FeBi<sub>2</sub>F<sub>8</sub> (#12), (010) facet, 11.0 Å film
functional: HLE16
net magnetic moment μ: 0.36 Bohr magnetons per atom

MnCuFe<sub>8</sub>Pd<sub>4</sub>Ni<sub>2</sub> (#139)
functional: PBEsol
remark: doubtful
net magnetic moment μ: 1.46 Bohr magnetons per atom

VO<sub>2</sub> (#2), (100) facet, 9.2 Å film
functional: HSE06
net magnetic moment μ: 0.33 Bohr magnetons per atom

NpSeO<sub>5</sub> (#11), nanosheet, 1 layer
functional: rVV10
net magnetic moment μ: 0.14 Bohr magnetons per atom